Q: What does transition-state theory on r2SCAN+rVV10 give for one H2 molecule in amorphous-phase GeSe2 (at one cell's bottleneck, centred 2.59 Å from the nearest atom of the undisturbed glass, closest contact H to Se 2.77 Å) (remark: not checked against measurements; a learned potential made the glass; uncertain by an order of magnitude or more; a real film may be far more permeable)?
A: The log₁₀[P/(mol m⁻¹ s⁻¹ Pa⁻¹)] (that cell, dilute gas, 25 °C) is -19.0, the log₁₀[P/(mol m⁻¹ s⁻¹ Pa⁻¹)] (that cell, dilute gas, 200 °C) is -16.7 and the log₁₀[P/(mol m⁻¹ s⁻¹ Pa⁻¹)] (that cell, dilute gas, 400 °C) is -15.5.

Q: What does transition-state theory on r2SCAN+rVV10 give for one CO2 molecule in amorphous-phase GeS2 (at one cell's bottleneck, centred 1.87 Å from the nearest atom of the undisturbed glass, closest contact O to S 2.87 Å) (remark: not checked against measurements; a learned potential made the glass; may hold only below about 10^5 Pa; uncertain by an order of magnitude or more; a real film may be far more permeable)?
A: The log₁₀[P/(mol m⁻¹ s⁻¹ Pa⁻¹)] (that cell, dilute gas, 25 °C) is -23.4.

Task: estimate the transition-state theory on r2SCAN+rVV10 result for one NH3 molecule in amorphous-phase TiSi2O6 (at one cell's bottleneck, in a ring of 3 Ti, 6 Si and 9 O atoms, centred 2.25 Å from the nearest atom of the undisturbed glass, closest contact H to O 1.79 Å) (remark: not checked against measurements; a learned potential made the glass; bonds of the glass change; may hold only below about 10^-7 Pa; counted from a lower form of the glass; a lower path may be missing; uncertain by an order of magnitude or more; a real film may be far more permeable).
Answer: log₁₀[P/(mol m⁻¹ s⁻¹ Pa⁻¹)] (that cell, dilute gas, 25 °C) -22.4

Task: estimate the transition-state theory on rev-vdW-DF2 on r2SCAN+rVV10 geometries result for one Kr atom in amorphous-phase HfAl2O5 (remark: not checked against measurements; a learned potential made the glass; uncertain by an order of magnitude or more; a real film may be far more permeable; in some cells one of the path's saddles is unconfirmed, so the barrier may be too low, or a lower path may be missing).
Answer: lg P at 25 °C (permeability P in mol/(m·s·Pa), dilute permeant, median over 5 cells) -125.1, lg P at 200 °C (permeability P in mol/(m·s·Pa), dilute permeant, median over 5 cells) -84.3 and lg P at 400 °C (permeability P in mol/(m·s·Pa), dilute permeant, median over 5 cells) -63.6

Task: estimate the transition-state theory on r2SCAN+rVV10 result for one NH3 molecule in amorphous silicon nitride with excess silicon and 13 at.% incorporated H (SiN:H, simulated as Si52N56H16) (at one cell's bottleneck, centred 1.74 Å from the nearest atom of the undisturbed glass, closest contact H to N 1.57 Å) (remark: not checked against measurements; the glass is a bond-switching model; for the intact gas, which may also react with the glass; the gas reacts beyond the saddle; a lower path may be missing; uncertain by an order of magnitude or more; a real film may be far more permeable).
Answer: log₁₀[P/(mol m⁻¹ s⁻¹ Pa⁻¹)] (that cell, dilute gas, 200 °C) -63.9 and log₁₀[P/(mol m⁻¹ s⁻¹ Pa⁻¹)] (that cell, dilute gas, 400 °C) -49.7

Task: estimate the transition-state theory on r2SCAN+rVV10 result for one HF molecule in amorphous Si44O66 (SiOₓ, x = 1.5) (at one cell's bottleneck, in a ring of 14 Si and 12 O atoms, centred 3.04 Å from the nearest atom of the undisturbed glass, closest contact H to O 2.68 Å) (remark: not checked against measurements; the glass is a bond-switching model; may hold only below about 10^2 Pa; a lower path may be missing; uncertain by an order of magnitude or more; a real film may be far more permeable).
Answer: log₁₀[P/(mol m⁻¹ s⁻¹ Pa⁻¹)] (that cell, dilute gas, 25 °C) -8.8

Q: What does transition-state theory on r2SCAN+rVV10 give for one H2O molecule in amorphous-phase ZrSiO4 (at one cell's bottleneck, in a ring of 4 Zr, 3 Si and 7 O atoms, centred 2.29 Å from the nearest atom of the undisturbed glass, closest contact H to O 1.90 Å) (remark: not checked against measurements; a learned potential made the glass; may hold only below about 10^-7 Pa; for the intact gas, which may also react with the glass; uncertain by an order of magnitude or more; a real film may be far more permeable)?
A: The log₁₀[P/(mol m⁻¹ s⁻¹ Pa⁻¹)] (that cell, dilute gas, 25 °C) is -13.0.